Calculated properties

r2SCAN meta-GGA gives a Zn atom (neighbours O at 1.95, 1.96, 2.04 and 2.25 Å; nearest metal Zn at 2.64 Å; 1.75 Å from the defect) at an O vacancy (charge +1; the missing O was bonded to 2 In and 1 Zn; nearest metals Zn at 1.8 Å, In at 2.2 Å, In at 2.3 Å, Zn at 3.2 Å and Zn at 3.3 Å) in amorphous In-Zn-O with In:Zn = 1:3 (remark: not checked against measurements; a learned potential made the glass; it may ionize in a larger cell; the isotropic part lacks core polarization; this form is never the stable one in HSE06) an isotropic ⁶⁷Zn hyperfine coupling of 11.1 MHz, a principal ⁶⁷Zn hyperfine value (smallest in size) of 6.7 MHz, a principal ⁶⁷Zn hyperfine value (middle in size) of 10.3 MHz and a principal ⁶⁷Zn hyperfine value (largest in size) of 16.4 MHz.